optB88-vdW run on SrMg2InSn (I4mm), +1.8% shear strain between [110] and [001] finished: calculated band gap = 0.00 eV
GW (G0W0 from HSE06) run on AlVO4 (F-43m) finished: calculated band gap = 7.03 eV